Calculated properties

- MgSnSe2 in P4/nmm: r²SCAN refractive index at 589 nm 3.986, refractive index at 193 nm 1.646, optical extinction coefficient at a wavelength of 193 nm 1.638
- Ni4Rh5Zn in #123: GGA-PBEsol (remark: doubtful: two programs disagree under PBEsol) refractive index at 589 nm 2.188, optical extinction coefficient at a wavelength of 589 nm 4.693, optical extinction coefficient at a wavelength of 193 nm 1.791
- Fe4Co3NiB4 in #38: GGA-PBEsol refractive index at 589 nm 3.237, refractive index at 193 nm 1.564
- InB3NP3 in Pm, at 12 GPa: GGA-PBEsol (remark: doubtful) refractive index at 589 nm 3.171, optical extinction coefficient at a wavelength of 589 nm 2.691
- Hf2V3Fe in #166: r²SCAN (remark: doubtful: two programs disagree under PBEsol) refractive index at 589 nm 3.181, optical extinction coefficient at a wavelength of 589 nm 4.483, optical extinction coefficient at a wavelength of 193 nm 2.277
- BaRhRuSn2 in P4/nmm: MS-B86bl (remark: doubtful) refractive index at 589 nm 2.137
- Na2SnSeTe in #11: GGA-PBEsol refractive index at 589 nm 3.047, optical extinction coefficient at a wavelength of 589 nm 0.492, refractive index at 193 nm 1.261, optical extinction coefficient at a wavelength of 193 nm 1.697
- Zn2N in #136: GGA-PBEsol (remark: doubtful: two programs disagree under PBEsol) refractive index at 589 nm 2.112, optical extinction coefficient at a wavelength of 589 nm 1.223, optical extinction coefficient at a wavelength of 193 nm 1.863
- CaHgGe in #129: GGA-PBEsol (remark: doubtful: two programs disagree under PBEsol) refractive index at 589 nm 3.717
- NbCo2Ag in #221: r²SCAN (remark: doubtful: two programs disagree under PBEsol) refractive index at 589 nm 3.834, optical extinction coefficient at a wavelength of 193 nm 2.166
- HgGeSe in P21/m: MGGAC (remark: doubtful) refractive index at 589 nm 4.243
- Sn2MgO3 in #31, +2% biaxial strain in the (001) plane: HSE (remark: doubtful) refractive index at 589 nm 2.606
- Ti2Rh2ZnGa in C2/m: r²SCAN (remark: doubtful: two programs disagree under PBEsol) refractive index at 589 nm 3.725
- Hf2VS6 in #148, at 2 GPa: r²SCAN+D3(BJ) refractive index at 589 nm 3.438, refractive index at 193 nm 2.098, optical extinction coefficient at a wavelength of 193 nm 1.496
- Pb3CdSe4 in Amm2, at 4 GPa: GW (G₀W₀@HSE06) (remark: doubtful) refractive index at 589 nm 5.366, optical extinction coefficient at a wavelength of 589 nm 1.003
- TiVCr2N4 in #25, at 4.5 GPa: r²SCAN refractive index at 589 nm 2.337, refractive index at 193 nm 2.203
- Nb in #229: r²SCAN (remark: doubtful: two programs disagree under PBEsol) refractive index at 589 nm 2.954; vs lab value: refractive index = 2.82 (at 633 nm)
- Hf2CN in #12, at 4.5 GPa: r²SCAN refractive index at 589 nm 0.934, refractive index at 193 nm 2.537
- In4Al2Sb3As3 in #115, +2.4% biaxial strain in the (001) plane: TASK (remark: doubtful) refractive index at 589 nm 3.538, optical extinction coefficient at a wavelength of 589 nm 0.473
- Hf2SSeTe2 in #25: HLE17 (remark: doubtful) refractive index at 589 nm 3.571
- Zn2Hg2SSe3 in #113: r²SCAN (remark: doubtful: two programs disagree under PBEsol) refractive index at 589 nm 2.950
- AuGaS2 in I-42d: HSE (remark: doubtful: two programs disagree under PBEsol) refractive index at 589 nm 2.763, optical extinction coefficient at a wavelength of 589 nm 0.208, optical extinction coefficient at a wavelength of 193 nm 1.346
- YAsTe in #62: LAK refractive index at 589 nm 3.890, refractive index at 193 nm 1.391, optical extinction coefficient at a wavelength of 193 nm 2.172
- K2FeFCl4 in #123: r²SCAN (remark: not the ground state; doubtful: two programs disagree under PBEsol) refractive index at 589 nm 2.238, optical extinction coefficient at a wavelength of 589 nm 0.335
- Ti3Fe4Ga in #123: r²SCAN (remark: doubtful: two programs disagree under PBEsol) refractive index at 589 nm 5.153, optical extinction coefficient at a wavelength of 589 nm 2.948, optical extinction coefficient at a wavelength of 193 nm 2.407
- V2Sn in #63: GGA-PBEsol (remark: doubtful: the cells may differ in a second way, such as a distortion that only some of them made, so their differences needn't come from the stated change) refractive index at 589 nm 4.039, refractive index at 193 nm 1.682, optical extinction coefficient at a wavelength of 193 nm 2.514
- MgCuSTe in #123, at 1.5 GPa: GGA-PBEsol refractive index at 589 nm 1.912, optical extinction coefficient at a wavelength of 589 nm 0.776, refractive index at 193 nm 2.064, optical extinction coefficient at a wavelength of 193 nm 2.055
- Rb2In2PbSn in P4mm: GGA-PBEsol refractive index at 589 nm 3.510, refractive index at 193 nm 0.389, optical extinction coefficient at a wavelength of 193 nm 1.349
- TiNbAl6 in #67, at 8 GPa: r²SCAN (remark: doubtful) refractive index at 589 nm 4.609
- RbBrI6 in R-3m: DD-RSH-CAM (remark: doubtful) refractive index at 589 nm 2.690, optical extinction coefficient at a wavelength of 589 nm 0.000
- Ag6Si2O7 in P2/c: r²SCAN0 refractive index at 589 nm 2.109, refractive index at 193 nm 2.103, optical extinction coefficient at a wavelength of 193 nm 0.704
- Au6Al in R-3, at 5 GPa: GGA-PBEsol (remark: doubtful) refractive index at 589 nm 0.935